PET-MAD (a learned potential, unrelaxed) predicts that Se for Ge in the film (site 10, with 3 Ti, 1 Ge and 2 Si as neighbours) at a contact of amorphous Ti0.50(Si,Ge)0.50 on Si0.5Ge0.5, wide sample 7 has a ΔE_seg (bulk reference) of -1.75 eV.
the mean of r²SCAN and BEEF-vdW predicts that oxygen on a monolayer of Rh on Os(0001) has an O adsorption energy at 1/4 ML coverage of -1.86 eV, a differential E_ad of O (θ from 1/4 to 1/2 ML) of -1.35 eV, an E_ads(O) from 1/2 to 1 ML of -0.781 eV, a Φ(1/4 ML) − Φ(clean) of 0.89 eV, a wavenumber of the perpendicular mode of adsorbed O at 1/4 ML of 500 cm^-1 and an energy cost of switching the first and second atomic layers with O on the surface of 0.10 eV per atom.